Simulation summary

crystal & space group & case & functional & remark & result \\
\hline
PbZrF6 & - & (110) film, about 9 Å thick & HSE03 & - & electron affinity χ 2.84 eV \\
rhombohedral Ag$_{5}$Al$_{3}$ & R3m, no. 160 & substitutional Cd on the Ag site (site 4 of 5), 1 in 20 & r2SCAN meta-GGA & - & cell length a 2.925 Å; c-axis lattice parameter 54.39 Å; average of the 12 shortest interatomic distances from the doping site 2.913 Å; relative change in mean atomic volume 0.581 % \\
trigonal CsAgRuCl$_{6}$ & P312, no. 149 & - & DFT (PBEsol) & - & total magnetic moment per atom 0.22 μB/atom \\
rhombohedral CdZn$_{4}$Se$_{4}$Te(11$\bar{2}$0) slab & R3m, no. 160 & 8.2 Å film & PET-MAD-S 1.6 (machine-learned potential) & - & surface energy 0.30 J m⁻² \\
AlFe9Si6 & C2/m & far pair & r2SCAN meta-GGA & - & DOS within ~0.4 eV of E$_{F}$ 0.557 states/eV per atom; spin polarization P close to the Fermi level -47.93 %; max. atomic spin moment m$_{s}$ 2.255 Bohr magnetons \\
monoclinic In$_{3}$GaAl$_{3}$P$_{7}$ & Cm, no. 8 & neutral antisite In on the Al sublattice (site 2 of 3), 42-atom cell & DD-r²SCANH & - & calculated widest DOS gap near the Fermi level E$_{F}$ 2.048 eV; calculated energy gap between occupied and unoccupied states 2.048 eV \\
In2Al3P2As3 & Imm2 & - & SevenNet-0 (machine-learned potential) & - & lowest optical phonon frequency at Γ (imaginary shown as negative) 43.47 cm⁻¹ \\
rhombohedral InSnBr$_{3}$ & R$\bar{3}$, no. 148 & - & DFT (PBEsol) & doubtful & static ε$_{r}$ 21.7 \\
trigonal Hf$_{3}$Zr$_{3}$PdSb$_{2}$ & P31m, no. 157 & neutral Hf vacancy, 27-atom cell, from the pure elements & r2SCAN meta-GGA & - & defect formation enthalpy ΔH$_{f}$ 2.45 eV \\
rhombohedral V$_{3}$Mo$_{2}$ & R$\bar{3}$m, no. 166 & - & DFT (PBEsol) & - & single-crystal elastic constant C33 287.2 GPa; single-crystal elastic constant C44 99.92 GPa; Poisson's ratio (Voigt–Reuss–Hill average) 0.353; polycrystalline longitudinal elastic wave velocity v$_{l}$ 6.314 km/s; aggregate shear-wave velocity V$_{S}$ 3.009 km/s; θ$_{D}$^el 419.9 K \\
Ti$_{2}$CSi MAX phase & - & substitutional Sn on the Si site, 1 in 8 & r2SCAN meta-GGA & - & cell length a 3.062 Å; c-axis lattice parameter 12.91 Å; average of the 6 shortest interatomic distances from the doping site 2.788 Å; relative change in mean atomic volume 1.951 % \\
orthorhombic NiMoO$_{4}$(110) slab & Cmcm, no. 63 & 4.7 Å film & HISS & - & max. atomic spin moment m$_{s}$ 1.748 Bohr magnetons \\
triclinic MnPt$_{2}$Ni$_{4}$ & P$\bar{1}$, no. 2 & - & HSE06 hybrid DFT & doubtful: the run may have ended in a false, metastable or unconverged electronic or spin state & total magnetic moment per atom 1.18 μB/atom \\
SrSiAs$_{2}$O$_{8}$ & - & (100)-oriented film, about 12 Å thick (on the ordered crystal's own axes), with Se for the outermost O & r2SCAN meta-GGA & - & electron work function 6.68 eV \\
Pd2Au3CuSn6 & P-3m1 & - & PET-OMat-S (machine-learned potential) & - & cell volume per atom 21.9 Å³/atom \\
triclinic ordered Hg$_{0.5}$Zn$_{0.5}$Te & P1, no. 1 & neutral Te vacancy (site 6 of 6), 24-atom cell, from the pure elements & DFT (PBEsol) & - & defect formation enthalpy ΔH$_{f}$ 1.38 eV \\
monoclinic YFeF$_{6}$ & C2/m, no. 12 & - & DFT (PBEsol) & - & max. atomic spin moment m$_{s}$ 4.042 Bohr magnetons \\
cubic Sc$_{2}$Ir$_{2}$O$_{7}$ & Fd$\bar{3}$m, no. 227 & substitutional vanadium on the Ir site, 1 in 8 & r2SCAN meta-GGA & doubtful: the cells may be in different spin or electronic states, so their differences needn't come from the stated change & substitutional energy -5.47 eV \\
hexagonal Pt$_{5}$Ni & P$\bar{6}$2m, no. 189 & - & DFT (PBEsol) & - & DOS within ~0.2 eV of E$_{F}$ 1.866 states/eV per atom; spin polarization P close to the Fermi level -23.10 %; max. atomic spin moment m$_{s}$ 0.784 Bohr magnetons \\
tetragonal V$_{4}$W$_{3}$Mn(110) slab & P4/mmm, no. 123 & 4.2 Å film & DFT-LDA & - & electron work function 4.52 eV \\
monoclinic CrTi$_{3}$C$_{3}$N & Cm, no. 8 & - & HSE06 hybrid DFT & - & DOS within ~0.4 eV of E$_{F}$ 0.098 states/eV per atom; max. atomic spin moment m$_{s}$ 2.328 Bohr magnetons \\
rhombohedral ordered Hg$_{0.5}$Mg$_{0.5}$Te & R3m, no. 160 & neutral antisite Te on the Hg sublattice, 28-atom cell, from the pure elements & LAK & doubtful: it includes the strain energy of another functional's geometry & defect formation enthalpy ΔH$_{f}$ 1.39 eV \\
tetragonal ordered Ta$_{2.5}$Nb$_{0.5}$Rh & P$\bar{4}$m2, no. 115 & - & AM05 & - & DOS within ~0.4 eV of E$_{F}$ 0.716 states/eV per atom \\
ZrTe & - & neutral Te vacancy in a sheet, 36-atom cell, Zr-rich & DFT (PBEsol) & - & defect formation enthalpy ΔH$_{f}$ 1.14 eV \\